Computed values

Within RPBE//rev-vdW-DF2, C2H4 on Ir(100) (remark: the same calculation in rev-vdW-DF2 missed its lab check) is found to have an adsorption energy (negative if bound) of -0.92 eV and a formation energy (against CH4(g) and H2(g)) of 1.51 eV.
SiH(CH3)3* on F-precovered Ru(0001), 11.8 F nm⁻² (supercell area of 1.02 nm²) was studied in RPBE//rev-vdW-DF2 (remark: the same calculation in rev-vdW-DF2 missed its lab check on clean surfaces), where its adsorption energy (negative if bound) equals 0.30 eV.
EtSH adsorbed on bare tetragonal SrTiO3(001), SrO-ended (0.83 intact molecules per nm²) was studied in RPBE-D3//r2SCAN+rVV10 (remark: not checked against measurements; the real surface's reconstruction is left out; at best metastable, as a reacted form is lower in r2SCAN+rVV10), where its adsorption energy (negative if bound) equals -0.60 eV.
Within RPBE//rev-vdW-DF2, atomic Cl adsorbed on Co/Si-terminated CoSi(100) precovered with 1.3 iPr-amd per nm² (1.56 nm² cell, iPr-amd: N,N'-diisopropylacetamidinate) (remark: the same calculation in rev-vdW-DF2 missed its lab check on clean surfaces) is found to have an adsorption energy (negative if bound) of -2.94 eV.
Within r2SCAN+rVV10, F2 adsorbed on fluorinated anatase TiO2(101), with 5.2 terminal F and 5.2 bridging F per nm² (coverage 0.86 per nm², intact) (remark: not checked against measurements; at best metastable, as a reacted form is lower in r2SCAN+rVV10) is found to have an adsorption energy (negative if bound) of -0.16 eV.
Al(CH3)3 adsorbed on Al/Sc-terminated Al3Sc(111) precovered with 8.6 CH3 per nm² (1.16 nm² cell) was studied in RPBE//rev-vdW-DF2 (remark: the same calculation in rev-vdW-DF2 missed its lab check on clean surfaces), where its adsorption energy (negative if bound) equals 0.17 eV.
Within optB88-vdW//rev-vdW-DF2, atomic Cl adsorbed on Si-terminated PtSi(011) (axes b < a < c) precovered with 10.1 Si per nm² (1.58 nm² cell) (remark: the same calculation in rev-vdW-DF2 missed its lab check on clean surfaces) is found to have an adsorption energy (negative if bound) of -3.71 eV and a change in adsorption energy from the clean surface (positive if weaker) of 0.08 eV.
Within rev-vdW-DF2, Si2H6 adsorbed on Si-terminated C54-TiSi2(111) precovered with 5.9 I per nm² (1.36 nm² cell) (remark: this method missed its lab check on clean surfaces; the layer has a lower arrangement that the search missed) is found to have an adsorption energy (negative if bound) of -0.39 eV.
Within optB88-vdW//rev-vdW-DF2, MoH2Cp2 adsorbed on Mo(321) precovered with 6.6 CO per nm² (supercell area of 1.67 nm²) (remark: the same calculation in rev-vdW-DF2 missed its lab check on clean surfaces; an adsorbate's ring lies on the surface, and has nearly left its metal) is found to have an adsorption energy (negative if bound) of -3.50 eV.
Within RPBE//rev-vdW-DF2, Al(C2H5)3 adsorbed on the Al-terminated Al3Ti(110) surface pre-covered by 12.9 F nm⁻² (supercell area of 1.4 nm²) (remark: the same calculation in rev-vdW-DF2 missed its lab check on clean surfaces; the surface itself rearranges; the search may have missed a lower arrangement of the layer; may include a further rebuilding of the surface) is found to have an adsorption energy (negative if bound) of -0.06 eV.
Within rev-vdW-DF2, CoCp(CO)2 adsorbed on Si-terminated CoSi2(111) precovered with 2.7 N(CH3)2 per nm² (supercell area of 1.49 nm²) (remark: this method missed its lab check on clean surfaces) is found to have an adsorption energy (negative if bound) of -1.21 eV and a change in adsorption energy from the clean surface (positive if weaker) of 0.11 eV.
Within r2SCAN+rVV10, HCOOH adsorbed on bare InP(110) (coverage 0.68 per nm², intact) (remark: this method missed its lab check) is found to have an adsorption energy (negative if bound) of -0.99 eV.
ClF3 adsorbed on fluorinated bixbyite In2O3(111), with 3.4 bridging F per nm² (coverage 0.56 per nm², intact) was studied in rev-vdW-DF2//r2SCAN+rVV10 (remark: not checked against measurements; partly dissociated, with a bond stretched by over 18%; at best metastable, as a reacted form is lower in r2SCAN+rVV10), where its adsorption energy (negative if bound) equals -1.30 eV.
Within rev-vdW-DF2, AlCl2F on the Al/Ir-terminated (110) surface of IrAl at an initial F coverage of 11.7 atoms nm⁻² (supercell area of 1.02 nm²) (remark: this method missed its lab check on clean surfaces; the surface itself rearranges; an adsorbed state may be short-lived; the layer has a lower arrangement that the search missed; may include a further rebuilding of the surface) is found to have an adsorption energy (negative if bound) of -1.62 eV.
Within ωB97M-V//r2SCAN+rVV10, N2H4 adsorbed on Ge(100)-(2×1), with one OH and one H on each dimer, and every OH on the same side of the row (coverage 0.78 per nm², intact) (remark: not checked against measurements) is found to have an adsorption energy (negative if bound) of -0.79 eV.
CH4 adsorption on GaN(0001) with Cl coverage of three quarters relative to the top Ga atoms (0.95 intact molecules per nm²) was studied in HSE06-D3//r2SCAN+rVV10 (remark: not checked against measurements; the slab has an unscreened polarization field), where its adsorption energy (negative if bound) equals -0.14 eV.
Within rev-vdW-DF2//r2SCAN+rVV10, PH3 on Si(111) terminated by one OH group per surface Si atom (0.87 intact molecules per nm²) (remark: not checked against measurements; an idealized termination) is found to have an adsorption energy (negative if bound) of -0.30 eV.
Within RPBE-D3//r2SCAN+rVV10, hexafluorobutadiene adsorbed on hydroxylated monoclinic HfO2(001), with 7.6 bridging OH per nm² (coverage 0.95 per nm², intact) (remark: not checked against measurements; at best metastable, as a reacted form is lower in r2SCAN+rVV10) is found to have an adsorption energy (negative if bound) of 0.05 eV.
O2 on an a-Si3N4 slab with 4.3 F and 4.3 NH groups per nm² (0.86 intact molecules per nm²) was studied in HSE06-D3//r2SCAN+rVV10 (remark: not checked against measurements; one small patch, and a learned potential made the glass; the surface is metastable, as it has a lower form; at best metastable, as a reacted form is lower in r2SCAN+rVV10), where its adsorption energy (negative if bound) equals -0.16 eV.
Rh(CH2CHCH2)(CO)2* on O-precovered Rh(211), 7.5 O nm⁻² (supercell area of 1.07 nm²) was studied in RPBE//rev-vdW-DF2 (remark: the same calculation in rev-vdW-DF2 missed its lab check on clean surfaces; the layer rearranges into a higher form than its reference, and a lower one may exist), where its adsorption energy (negative if bound) equals -0.20 eV.
Within ωB97M-V//r2SCAN+rVV10, SiH2I2 adsorbed on fluorinated bixbyite Y2O3(111), with 3.1 bridging F per nm² (coverage 0.52 per nm², intact) (remark: not checked against measurements; at best metastable, as a reacted form is lower in r2SCAN+rVV10) is found to have an adsorption energy (negative if bound) of -1.55 eV.
Cu(Me-amd) adsorbed on Al-terminated θ-CuAl2(001) precovered with 2.7 CH3CH(CH2)CH3 per nm² (1.46 nm² cell, Me-amd: N,N'-dimethylacetamidinate) was studied in optB88-vdW//rev-vdW-DF2 (remark: the same calculation in rev-vdW-DF2 missed its lab check on clean surfaces; the surface itself rearranges; the search may have missed a lower arrangement of the layer), where its adsorption energy (negative if bound) equals -4.60 eV.
Within RPBE-D3//r2SCAN+rVV10, ZnEt2 adsorbed on bare GaP(110) (coverage 0.80 per nm², intact) (remark: the same calculation in r2SCAN+rVV10 missed its lab check; at best metastable, as a reacted form is lower in r2SCAN+rVV10) is found to have an adsorption energy (negative if bound) of -0.85 eV.
Within rev-vdW-DF2, SiH2Br2 adsorbed on silicon-terminated ZrSi2(021) (lattice axes c < a < b) (remark: this method missed its lab check) is found to have an adsorption energy (negative if bound) of -0.54 eV and a formation energy (against HBr(g), SiH4(g) and H2(g)) of -2.06 eV.